DFT results

Task: estimate the PBEsol+DMFT result for CsCrTe2 [R-3m].
Answer: largest lasting moment of a d shell in the paramagnet 3.485 μB and largest instantaneous moment of a d shell 3.670 μB